DFT results

| Compound | Symmetry | Method | Lightness (L*) | CIE a* | b* | CIELAB chroma |
|---|---|---|---|---|---|---|
| Mg2Pt3Zn4 | C2/m, #12 | DFT-r2SCAN | 81 | -1 | 9 | 9 |
| Sn3Bi | P4/mmm | r²SCAN+rVV10 | 97 | 0.00 | 0.00 | 0.00 |
| SrRuAl11 | C2/m, #12 | DFT-r2SCAN | 86 | 1 | 1 | 1 |
| La3Sn5 | Cmcm, #63 | DFT-r2SCAN | 79 | 0.00 | 2 | 2 |
| NiAlP | F-43m, #216 | DFT-r2SCAN | 70 | 1 | -5 | 5 |
| Zr4CuC2 | Cmcm | DFT-r2SCAN | 69 | 2 | 2 | 3 |
| Mg5Pd | P4/mmm, #123 | DFT-r2SCAN | 94 | 0.00 | 1 | 1 |
| Pd5GaSe | P4/mmm, #123 | DFT-r2SCAN | 82 | 3 | 2 | 3 |